1. MgS(100)/Ge(100) junction: r2SCAN+rVV10 work of separation 0.48 J/m², shortest distance across 2.50 Å, interface dipole -1.48 eV